Within PET-OMAD-S+D3(BJ) (machine-learned potential), Ga2Se2S in Cm, monoclinic (remark: without LO-TO splitting) is found to have a highest zone-center phonon frequency of 344 cm-1.

Within GGA-PBEsol, Ca2AuGa in Fm-3m, cubic (remark: without LO-TO splitting) is found to have a highest zone-center phonon frequency of 202 cm-1.

Within r²SCAN, CrRh5 in Cmmm, orthorhombic (remark: without LO-TO splitting) is found to have a highest zone-center phonon frequency of 254 cm-1.

TiCu2Ag in P4mm was studied in MACE-MPA-0 (machine-learned potential) (remark: without LO-TO splitting), where its highest zone-center phonon frequency equals 214 cm-1.